First-principles data

1. chromium oxide (CrO2) (R3m), in the unit cell of MoO2: vdW-DF-cx density of states within about 0.2 eV of the Fermi level 0.293 states/eV per atom, mean Fermi velocity 2.250 10⁵ m/s, elastic constant C33 5.02 GPa, Poisson's ratio (Hill average) 0.096
2. SnS (P4/nmm), started as Cmce: rev-vdW-DF2 density 4.938 g/cm³, mean distance to the nearest neighbour 2.749 Å, lattice constant a 4.905 Å, lattice constant c 4.215 Å, shortest distance from Sn to another atom 2.749 Å; vs measured: SnS (Pnma): density 5.08 g/cm³ (288 to 298 K)
3. lanthanum hafnium oxide (La2Hf2O7) (C2/m): DFT-PBEsol elastic Debye temperature 254.6 K
4. FeCu12In3 (P4/mmm), on the lattice of FePt12In3: DFT-r2SCAN density of states within about 0.4 eV of the Fermi level 0.419 states/eV per atom, spin polarisation near the Fermi level -22.67 %, largest spin moment on one atom 3.183 μB
5. Ge5SiC4 (Cm): PET-MAD-S 1.6 (machine-learned potential) energy of formation 0.68 eV/atom
6. SnHf2GeO8 (I-4m2), shear strain of +1.5% between the [110] and [001] directions: DFT-PBEsol mean electron mass 0.41 m_e
7. ScPtCuSn (F-43m): DFT-PBEsol lowest optical phonon at the zone centre (negative if imaginary) 84.65 cm⁻¹
8. YNaGe2S4 (P2/m): DFT-PBEsol volume 20.5 Å³/atom
9. SnPb4S4Te (I4mm), ε_[100] = -0.5%, uniaxial: PET-OMAD-S (machine-learned potential) energy relative to the unstrained cell 0.090 meV/atom, uniaxial stress, positive in tension -0.207 GPa
10. La3Cu2Zn4 (C2/m), +1.2% shear strain between [100] and [010]: DFT-r2SCAN density of states within about 0.2 eV of the Fermi level 0.805 states/eV per atom, energy relative to the unstrained cell 0.176 meV/atom, shear stress 0.211 GPa
11. barium ruthenium lead sulfide (Ba2RuPbS6) (P4/mmm), under an applied pressure of 1 GPa: DFT-PBEsol (remark: doubtful) spin polarisation near the Fermi level -40.57 %
12. platinum silicide (Pt2Si3) (P-4c2): DFT-PBEsol density of states within about 0.4 eV of the Fermi level 0.387 states/eV per atom